Simulation summary

| compound | symmetry | case | functional | remark | result |
|---|---|---|---|---|---|
| PtAuIn4 | R-3m | (11-20) surface, 7.0 Å film | r2SCAN | doubtful | density of states within about 0.2 eV of the Fermi level 0.439 states/eV per atom |
| LaSbTe | P4/nmm | - | PBEsol | doubtful | density of states within about 0.2 eV of the Fermi level 0.175 states/eV per atom |
| HfTiN2(010) surface | C2/m | 9.3 Å slab | PBEsol | - | density of states within about 0.2 eV of the Fermi level 0.391 states/eV per atom |
| Ag3In | - | (111)-oriented slab, around 10 Å in thickness | PBE | doubtful | density of states within about 0.2 eV of the Fermi level 0.398 states/eV per atom |
| Heusler LiIrGa2(110) surface | - | 4.3 Å slab | r2SCAN | - | density of states within about 0.2 eV of the Fermi level 0.354 states/eV per atom |
| AuCuSn2(11-20) surface | P-6m2 | 8.5 Å slab | PBEsol | doubtful | density of states within about 0.2 eV of the Fermi level 0.374 states/eV per atom |
| Cu2Al3(10-11) surface | P-3m1 | 8.8 Å slab | PBEsol+D3(BJ) | - | density of states within about 0.2 eV of the Fermi level 0.381 states/eV per atom |
| CoPd(100) surface | Pmmn | 5.3 Å slab | PBEsol | - | density of states within about 0.2 eV of the Fermi level 1.038 states/eV per atom; spin polarisation near the Fermi level -70.10 %; largest spin moment on one atom 2.044 μB |
| Ag(001) surface | Fm-3m | 10.3 Å slab | revPBE | - | density of states within about 0.2 eV of the Fermi level 0.266 states/eV per atom |
| 6R-TaSe2 | R3m | two-dimensional crystal, N = 3 layers | r2SCAN | - | density of states within about 0.2 eV of the Fermi level 0.576 states/eV per atom |
| VNbN2 | Cmc21 | - | PBEsol | - | density of states within about 0.2 eV of the Fermi level 0.148 states/eV per atom |
| VMoN2 | P-6m2 | - | PBE | - | density of states within about 0.2 eV of the Fermi level 0.392 states/eV per atom; mean Fermi velocity 3.754 10⁵ m/s |
| TiO(10-10) surface | P-62m | 15.6 Å slab | LDA | - | density of states within about 0.2 eV of the Fermi level 0.432 states/eV per atom |
| 3R-NbS2 | R3m | - | PBEsol | - | density of states within about 0.2 eV of the Fermi level 0.851 states/eV per atom; mean Fermi velocity 2.559 10⁵ m/s |
| Si2CGe(11-20) surface | P3m1 | 8.6 Å slab | PBEsol | - | density of states within about 0.2 eV of the Fermi level 0.187 states/eV per atom |
| NiIn2(101) surface | I4/mcm | 10.3 Å slab | r2SCAN | doubtful | density of states within about 0.2 eV of the Fermi level 0.537 states/eV per atom |
| fcc Cu | - | - | PBEsol+D3 | - | density of states within about 0.2 eV of the Fermi level 0.291 states/eV per atom; mean Fermi velocity 11.75 10⁵ m/s |
| RuIr(001) surface | Pmmn | 9.5 Å slab | PBE | - | density of states within about 0.2 eV of the Fermi level 1.432 states/eV per atom |
| Th(110) surface | Fm-3m | 10.5 Å slab | r2SCAN+SOC | - | density of states within about 0.2 eV of the Fermi level 1.688 states/eV per atom |
| WGeSi | I4mm | - | r2SCAN | - | density of states within about 0.2 eV of the Fermi level 0.106 states/eV per atom |
| IrCu(110) surface | P4/mmm | 3.8 Å slab | r2SCAN | - | density of states within about 0.2 eV of the Fermi level 2.451 states/eV per atom |
| B20 RhGe(001) surface | P213 | 4.9 Å slab | r2SCAN | doubtful | density of states within about 0.2 eV of the Fermi level 0.333 states/eV per atom |
| SnCu | - | (10-10)-oriented slab, thickness ~7 Å, Bi replacing the outermost Sn atoms | PBEsol | doubtful | density of states within about 0.2 eV of the Fermi level 0.284 states/eV per atom |
| β-FeB | Pnma | (001) surface, 6.0 Å film | PBE | - | density of states within about 0.2 eV of the Fermi level 0.620 states/eV per atom; spin polarisation near the Fermi level -35.61 %; largest spin moment on one atom 2.035 μB |